- GaCl3/α-Al2O3(0001) adsorption system, fluorinated surface with 15.3 bridging fluorine atoms/nm², intact molecule, surface coverage 0.73 nm^-2: HSE06-D3//r2SCAN+rVV10 (remark: not checked against measurements; counts from the monomer, though the vapour can be largely dimers) adsorption energy E_ads (negative = exothermic) -0.51 eV
- atomic H adsorbed on fluorinated monoclinic HfO2(-111), with 18.3 F per nm², coverage 0.76 per nm²: r2SCAN+rVV10 (remark: not checked against measurements; the surface is metastable, as it has a lower form; a bond of the surface opens) adsorption energy E_ads (negative = exothermic) -0.66 eV, binding energy relative to ½ H2 (negative = more stable than ½ H2) 1.68 eV
- SO2(ads) on TiN(111) with NH termination, one NH on every next nitrogen lattice site, intact molecule, surface coverage 1.08 nm^-2: vdW-DF2 (remark: not checked against measurements; an idealized termination) adsorption energy E_ads (negative = exothermic) -0.72 eV
- SnCl4 on Si(100)-(2×1) with each dimer atom capped by a single H, intact molecule, surface coverage 0.85 nm^-2: r2SCAN+rVV10 (remark: not checked against measurements; at best metastable, as a reacted form is lower in r2SCAN+rVV10) adsorption energy E_ads (negative = exothermic) -0.38 eV
- bis(1-dimethylamino-2-methyl-2-propoxo)nickel adsorbed on α-cristobalite SiO2(101) with 4.9 single silanols per nm², coverage 0.61 per nm², intact: r2SCAN+rVV10 (remark: this method missed its lab check) adsorption energy E_ads (negative = exothermic) -1.83 eV
- Ta(NtBu)(NEt2)3 adsorbed on hydroxylated bixbyite Y2O3(111), with 3.1 bridging OH per nm², intact molecule, surface coverage 0.52 nm^-2: ωB97M-V//r2SCAN+rVV10 (remark: not checked against measurements) adsorption energy E_ads (negative = exothermic) -1.56 eV
- InMe3 adsorbed on bare rutile TiO2(110), intact molecule, surface coverage 0.87 nm^-2: ωB97M-V//r2SCAN+rVV10 (remark: not checked against measurements; depends on the slab's thickness; at best metastable, as a reacted form is lower in r2SCAN+rVV10) adsorption energy E_ads (negative = exothermic) -1.05 eV
- BHCl2 adsorbed on Mo(111): rev-vdW-DF2 (remark: this method missed its lab check) E_ads (negative if bound) -2.50 eV, E_form (ref. HCl(g), BH3(g), H2(g)) -4.29 eV
- NMe3 adsorbed on diamond(100)-(2×1), with one H on each dimer atom, coverage 0.99 per nm², intact: rev-vdW-DF2//r2SCAN+rVV10 (remark: not checked against measurements) adsorption energy E_ads (negative = exothermic) -0.33 eV
- CH2CCH2 adsorbed on Ru(10-11): optB88-vdW//rev-vdW-DF2 (remark: the same calculation in rev-vdW-DF2 missed its lab check) E_ads (negative if bound) -2.69 eV, energy of formation from CH4(g) and H2(g) 1.96 eV
- CO2 adsorbed on the Hf/N-terminated HfN(100) surface: optB88-vdW//rev-vdW-DF2 (remark: the same calculation in rev-vdW-DF2 missed its lab check; the program warned about an electronic state) E_ads (negative if bound) -1.83 eV, E_form (ref. H2O(g), CH4(g), H2(g)) 0.04 eV
- PH3 adsorbed on the bare a-InGaZnO4 surface (a = amorphous), intact molecule, surface coverage 0.86 nm^-2: r2SCAN+rVV10 (remark: not checked against measurements; one small patch, and a learned potential made the glass) adsorption energy E_ads (negative = exothermic) -1.18 eV